First-principles data

When K2ReOBr5 (space group I4mm) is calculated with HSE, the theoretical band gap is 2.20 eV.
We ran r²SCAN on Ta2Ru3Pd3 (space group Pmmm) and found that its shear modulus is 136 GPa, its Young's modulus is 349 GPa, its Poisson ratio is 0.28, its density is 13.8 g/cm³, its hydrostatic bulk modulus is 265 GPa and its universal anisotropy index is 0.57.
We ran r²SCAN on Ba3Pd7Cu2 (space group R-3m) and found that its permittivity at 633 nm (ε1) is 3.0 and its permittivity at 633 nm (ε2) is 22.
We ran r²SCAN on PtAg2Zn6 (space group C2/c) and found that its states at Fermi level with spin-orbit coupling is 0.24 per eV per atom.